Calculated properties

aniline adsorbed on α-cristobalite SiO2(101) with 4.9 Si-H per nm², coverage 0.61 per nm², intact; r2SCAN+rVV10; deformation energy of the surface: 0.03 eV; deformation energy of the adsorbate: 0.00 eV; interaction energy of the deformed adsorbate and surface: -0.48 eV; nonlocal dispersion term of the adsorption energy: -0.28 eV
octafluorocyclobutane adsorbed on Si(111), with one CH3 on each top Si atom, coverage 0.87 per nm², intact; r2SCAN+rVV10; deformation energy of the surface: 0.00 eV; deformation energy of the adsorbate: 0.01 eV; interaction energy of the deformed adsorbate and surface: -0.31 eV; nonlocal dispersion term of the adsorption energy: -0.23 eV
Ta(NtBu)(NEt2)3 adsorbed on bare AlN(10-10), coverage 0.59 per nm², intact; r2SCAN+rVV10 (remark: partly dissociated, with a bond stretched by over 18%); deformation energy of the surface: 0.95 eV; deformation energy of the adsorbate: 3.85 eV; interaction energy of the deformed adsorbate and surface: -9.37 eV; nonlocal dispersion term of the adsorption energy: -1.38 eV